Simulation summary

r2SCAN predicts that Pu₃PtIn₃Ge₂ [P6̄2m, No. 189] has an average QTAIM charge of Pu of 1.23 e, an average QTAIM charge of Pt of -1.54 e, an average QTAIM charge of In of 0.13 e and an average QTAIM charge of Ge of -1.26 e.
r2SCAN gives Li₃TiPt₄ [I4/mmm, No. 139] an average QTAIM charge of Li of 0.85 e, an average QTAIM charge of Ti of 1.66 e and an average QTAIM charge of Pt of -1.05 e.
r2SCAN predicts that CsTi3O(PO4)(P2O7)2 [Cm] has an EFG Vzz (Cs) of -7.09 ×10²¹ V/m², an EFG asymmetry (Cs) of 0.53, a modulus of the cesium nuclear quadrupole coupling e²Qq/h of 0.588 MHz and a highest ν_NQR(Cs) of 0.122 MHz.
r2SCAN predicts that Ba₂ZnGa₃Al₄ [P4̄m2, No. 115] has an average QTAIM charge of Ba of 1.16 e, an average QTAIM charge of Zn of -0.72 e, an average QTAIM charge of Ga of -1.43 e and an average QTAIM charge of Al of 0.67 e.
r2SCAN predicts that Sc₂Au₄ZnIn [R3̄m, No. 166] has an average imaginary part of the interband relative permittivity (800–2500 nm) of 34.
r2SCAN predicts that RhPd2Cu5 [I4/mmm] has an EFG Vzz (Rh) of -0.50 ×10²¹ V/m², an EFG asymmetry (Rh) of 0.00, an EFG Vzz (Pd) of 0.22 ×10²¹ V/m², an EFG asymmetry (Pd) of 0.00, a modulus of the palladium nuclear quadrupole coupling e²Qq/h of 3.57 MHz and a highest ν_NQR(Pd) of 1.07 MHz.
r²SCAN+U gives K₂MnF₅·H₂O [P2₁/m, No. 11] a mean Bader basin volume V_Bader of K of 19.2 Å³, a mean Bader basin volume V_Bader of Mn of 7.5 Å³, a mean Bader basin volume V_Bader of O of 19.5 Å³, a mean Bader basin volume V_Bader of H of 1.8 Å³ and a mean Bader basin volume V_Bader of F of 15.5 Å³.
r2SCAN gives LaCu₂GeSi [I4mm, No. 107] an elastic shear modulus of 65.5 GPa, a tensile modulus of 163 GPa, a Poisson's ratio σ of 0.25, a crystallographic density Dx of 6.94 g/cm³, a bulk modulus of 107 GPa and an A^U of 0.29.
r2SCAN gives Hf₂Fe [Fd3̄m, No. 227] a calculated Eg (with SOC) of 0.00 eV.
r2SCAN gives MgZn [Pmma] a λ_dip (reflectance) of 520 nm and a dip reflectivity R_dip of 79 %.
r2SCAN predicts that Ga₃Al₂P₃S₃ [Pmm2, No. 25] has a nearest-neighbour Al–S distance of 2.18 Å, a nearest-neighbour Ga–S distance of 2.32 Å and a nearest-neighbour Ga–P distance of 2.34 Å.
r²SCAN+rVV10 shifted to the HSE06 gap gives Tl₃BiCl₆ [P4₂/m, No. 84] a RI at 589 nm (polarization ⊥ c) of 2.27 and a refractive index along the c axis at 589 nm of 2.23.
r2SCAN gives MnPdAs [P6̄2m, No. 189] an imaginary dielectric function ε2 (interband only) at 3 eV of 14 and an imaginary dielectric function ε2 (interband only) at 5 eV of 7.0.
r2SCAN gives LaCu₄Ga₆ [P6̄m2, No. 187] a volume-normalized absorption cross section of a small nanosphere in water (400–700 nm) of 11 μm²/μm³ and a volume-normalized absorption cross section of a small nanosphere in water (700–1350 nm) of 3.0 μm²/μm³.
r2SCAN predicts that Pd₃Sn₂S₂ [I2₁3, No. 199] has an imaginary dielectric function ε2 (interband only) at 3 eV of 12 and an imaginary dielectric function ε2 (interband only) at 5 eV of 6.1.
r2SCAN predicts that Fr₂KGdF₆ [P1̄, No. 2] has a volume of 22.0 Å^3/atom.